crystal, space group, system, functional, remark, density of states within about 0.4 eV of the Fermi level [states/eV per atom]
Ag12Ga3Sn, No. 123, "V_Ag^0 (site 2 of 5), 32-atom cell", r2SCAN meta-GGA, doubtful, 0.352
Zr5NiSb3, No. 193, "Co_Ni, 1 in 4", DFT (PBEsol), -, 0.681
Sn4AsSeS2, No. 10, -, r2SCAN meta-GGA, -, 0.342
Zr3TiWSi3, No. 188, "Hf_Ti, 1 in 4", r2SCAN meta-GGA, -, 0.554